Calculated properties

## Al₂In₂PSb₃ (Pm, monoclinic), Si atom occupying a Sb lattice site (Si_Sb) (site 1 of 3), 1-in-12 replacement
DFT-r2SCAN results
unit-cell parameter a: 7.490 Å
unit-cell parameter b: 4.319 Å
c-axis length: 7.613 Å
average of the 4 shortest interatomic distances from the doping site: 2.530 Å
relative variation of the volume per atom: -1.876 %

## Cu₂In₃Mg₃Rh (P6̄2m, hexagonal)
DFT-r2SCAN results
unit-cell parameter a: 7.638 Å
c-axis length: 3.197 Å
mass per unit volume: 6.655 g cm⁻³
average nearest-neighbour interatomic distance: 2.751 Å
smallest interatomic separation: 2.633 Å

## AsIPb₂ (R3m, rhombohedral), S atom occupying an As lattice site (S_As), 1-in-7 replacement
DFT-r2SCAN results
unit-cell parameter a: 4.365 Å
c-axis length: 24.53 Å
average of the 6 shortest interatomic distances from the doping site: 3.016 Å
relative variation of the volume per atom: -0.599 %

## AsGa₇N₂P₄ (Cm, monoclinic)
DFT-r2SCAN results
unit-cell parameter a: 6.412 Å
unit-cell parameter b: 3.703 Å
c-axis length: 21.30 Å

## Cl₆MnRb₂ (Fm3̄m, cubic), O atom occupying a Cl lattice site (O_Cl), 1-in-24 replacement
DFT-r2SCAN results
unit-cell parameter a: 9.881 Å
average distance from the dopant site to its nearest neighbor: 1.639 Å
relative variation of the volume per atom: -0.698 %

## ordered Ga₀.₈Al₀.₂As (I4̄m2, tetragonal), Ge atom occupying an As lattice site (Ge_As) (site 1 of 3), 1-in-15 replacement
DFT-r2SCAN results
unit-cell parameter a: 4.006 Å
c-axis length: 28.46 Å
average of the 4 shortest interatomic distances from the doping site: 2.433 Å
relative variation of the volume per atom: 0.271 %

## Co₁₂Ge₁₁Mn₁₂W (P6̄2m, hexagonal)
DFT-PBEsol results
unit-cell parameter a: 6.976 Å
c-axis length: 10.01 Å

## Sc2FeAl4Ge2 (I4/mmm)
DFT-r2SCAN results
unit-cell parameter a: 4.020 Å
c-axis length: 18.87 Å
mass per unit volume: 4.345 g cm⁻³
average nearest-neighbour interatomic distance: 2.561 Å
smallest interatomic separation: 2.383 Å